| formula | symmetry | system | method | remark | result |
|---|---|---|---|---|---|
| B<sub>4</sub>CoFe<sub>4</sub>Ni<sub>3</sub> | Amm2 | neutral boron antisite on the iron site (B<sub>Fe</sub>) (next to 4 B, 1 Co, 3 Fe and 7 Ni), cell size N<sub>atoms</sub> = 36 | r2SCAN | - | density of states within about 0.4 eV of the Fermi level 0.581 states/eV per atom; spin polarisation near the Fermi level -48.02 %; net spin moment of the cell 30.71 μB; largest spin moment on one atom 2.507 μB |
| AuBiOS | Cmme | - | r2SCAN | - | density of states within about 0.4 eV of the Fermi level 0.038 states/eV per atom |
| IrCo4Ag3 | P3m1 | (11-20) surface, 4.0 Å film | r2SCAN | doubtful | spin polarisation near the Fermi level -34.95 % |
| AlCoIrTi | P4mm | substitutional copper on the iridium site (Cu<sub>Ir</sub>), substituted fraction x = 1/8 | mBEEF | doubtful: it includes the strain energy of another functional's geometry | substitution energy 1.3 eV |